Simulation summary

formula & symmetry & case & functional & result \\
\hline
As1 O1 & No. 15 & pressure: 3 GPa & HSE06+D3(BJ) & computed min. direct gap 2.343 eV \\
Ba1 S6 Ta2 & No. 12 & under biaxial strain of +1% in the (100) plane & HSE06 & computed min. direct gap 2.161 eV; hole effective mass mh* harmonically averaged over directions 0.606 mₑ; E_strain 1.212 meV atom⁻¹; direction-averaged in-plane stress σip (positive for tension) 0.777 GPa \\
RbCuWO4 & I-4 & +1.5% biaxial strain in the (001) plane & PBEsol & computed min. direct gap 1.872 eV \\
C32H22O2 & P21/c & - & DD-r2SCANH & computed min. direct gap 3.067 eV \\
H2 I4 La1 Sc1 & No. 12 & - & rVV10 & computed min. direct gap 2.294 eV \\
Mg3 Se2 Te1 & No. 71 & under biaxial strain of -2% in the (010) plane & RS-DDH & computed min. direct gap 1.753 eV \\
Br2 Cl1 Ti1 & No. 38 & in the ZrBr2Cl lattice & r2SCAN+D3(BJ) & computed min. direct gap 0.550 eV \\
C18H8B2N4O4 & No. 2 & pressure: 1 GPa & HSEsol & computed min. direct gap 1.457 eV \\